First-principles data

gaseous FeCpCl(CO)2, name: dicarbonylchloro(cyclopentadienyl)iron by ωB97M-V//ωB97X-D3(BJ) -> proportion of Fe 3d character in the extra electron's orbital in the optimised anion structure 66 %, proportion of C 2p character in the extra electron's orbital in the optimised anion structure 16 %, proportion of Cl 3p character in the extra electron's orbital in the optimised anion structure 12 %, r_rms (added-electron orbital, anion at its optimized geometry) 1.6 Å
gaseous Fe(CO)3(SMe2), name: tricarbonyl(dimethyl sulfide)iron by ωB97M-V//ωB97X-D3(BJ) -> proportion of Fe 3d character in the extra electron's orbital in the optimised anion structure 54 %, proportion of C 2p character in the extra electron's orbital in the optimised anion structure 21 %, proportion of O 2p character in the extra electron's orbital in the optimised anion structure 9 %, proportion of C 2s character in the extra electron's orbital in the optimised anion structure 5 %, fraction of the relaxed anion's excess-electron orbital outside the occupied free-atom shells 7 %, r_rms (added-electron orbital, anion at its optimized geometry) 1.8 Å
gaseous FeCpMe(CO), name: carbonyl(cyclopentadienyl)(methyl)iron by ωB97M-V//ωB97X-D3(BJ) -> proportion of Fe 3d character in the extra electron's orbital in the optimised anion structure 84 %, proportion of C 2p character in the extra electron's orbital in the optimised anion structure 8 %, proportion of Fe 4s character in the extra electron's orbital in the optimised anion structure 6 %, r_rms (added-electron orbital, anion at its optimized geometry) 1.2 Å
gaseous Fe(CO)3(PH3), name: tricarbonyl(phosphine)iron by ωB97M-V//ωB97X-D3(BJ) -> proportion of Fe 3d character in the extra electron's orbital in the optimised anion structure 56 %, proportion of C 2p character in the extra electron's orbital in the optimised anion structure 15 %, proportion of O 2p character in the extra electron's orbital in the optimised anion structure 9 %, proportion of H 1s character in the extra electron's orbital in the optimised anion structure 7 %, fraction of the relaxed anion's excess-electron orbital outside the occupied free-atom shells 6 %, r_rms (added-electron orbital, anion at its optimized geometry) 1.7 Å